Si$_2$N$_2$O/Si(001) interface with a nearby nitrogen vacancy, z = 1.7 Å into a-Si$_2$N$_2$O (z = 0 at interface 2), bonding neighbors: 3 Si
functional: TASK
remark: one site in one model; one charge is only metastable; the same calculation in HSE06 missed its lab check
trap energy E$_T$ − E$_V$ for the 0/-1 transition, referenced to the Si valence band: 1.10 eV

HfO$_2$ over a SiO$_2$ interfacial layer on Si(110), Si dangling bond (backed by three Si, a centre of the Pb family) near the interface, 0.8 Å beneath the top (110) surface of Si in contact with SiO$_2$, interface 1
functional: TASK
remark: one site in one model; one charge is only metastable; the same calculation in HSE06 failed its lab check
trap energy E$_T$ − E$_V$ for the +1/0 transition, referenced to the Si valence band: -0.08 eV

•N=Si2 center near the interface of Si$_3$N$_4$ on Si(001), 0.6 Å from interface 2 on the amorphous Si$_3$N$_4$ side
functional: TASK
remark: one site in one model; one charge is only metastable; the glass itself may hold the carrier; the same calculation in HSE06 missed its lab check
trap energy E$_T$ − E$_V$ for the +1/-1 transition, referenced to the Si valence band: -0.88 eV

near-interface dangling-bond defect on a Si atom bonded to three other Si atoms, in ZrO$_2$/SiO$_2$ on (001) silicon, 0.7 Å from the bottom SiO$_2$/Si(001) interface (interface 4), on the Si side
functional: HSE06
remark: one site in one model; this method failed its lab check
trap energy E$_T$ − E$_V$ for the 0/-1 transition, referenced to the Si valence band: 0.79 eV
CTL (0/-1) depth below the Si CBM: 0.33 eV
0/-1 trap level above the valence band edge of amorphous ZrO$_2$: 4.09 eV
conduction band minimum of amorphous ZrO$_2$ minus the (0/-1) charge transition level: 0.98 eV
0/-1 trap level above the valence band edge of amorphous SiO$_2$: 4.56 eV
conduction band minimum of amorphous SiO$_2$ minus the (0/-1) charge transition level: 2.91 eV